Computed values

When Li₃FeN₂ (space group I4̄2d, tetragonal) is calculated with r2SCAN, the magnetic moment is 0.00 μ_B/atom.
When V₉Cr₃Cu₃Ga₄SiC₄ (space group R3, rhombohedral) is calculated with r2SCAN, the magnetic moment is 0.00 μ_B/atom.
When ZrMoGa₃ (space group P1̄, triclinic) is calculated with r2SCAN, the magnetic moment is 0.00 μ_B/atom.
When YIn₃O₃ (space group P4/nmm, tetragonal) is calculated with r2SCAN, the magnetic moment is 0.00 μ_B/atom.
When C₃₀H₁₀O₂N₁₀S₁₂ (space group P1̄, triclinic) is calculated with HSE06+D3, the magnetic moment is 0.00 μ_B/atom.
When TaRu₁₆Si₁₅ (space group P4/mmm, tetragonal) is calculated with r2SCAN, the magnetic moment is 0.00 μ_B/atom.
We ran r2SCAN+rVV10 on TiSeF₈ (space group P2₁2₁2₁, orthorhombic) and found that its magnetic moment is 0.00 μ_B/atom.
We ran r2SCAN+rVV10 on CuTiSbS4 (space group Pmn21) and found that its magnetic moment is 0.00 μ_B/atom.
When CaZrO (space group P3̄m1, trigonal) is calculated with r2SCAN (remark: the magnetic order is undecided), the magnetic moment is 0.06 μ_B/atom.
We ran r2SCAN on LaScSiO₅ (space group C2/c, monoclinic) and found that its magnetic moment is 0.00 μ_B/atom.
When Sc₂₉Ta₈Ag₃₈Al₅ (space group I4̄2m, tetragonal) is calculated with r2SCAN, the magnetic moment is 0.00 μ_B/atom.
We ran r2SCAN+U on SrCuCrF₆ (space group P2₁2₁2₁, orthorhombic) (remark: the magnetic order is undecided) and found that its magnetic moment is 0.33 μ_B/atom.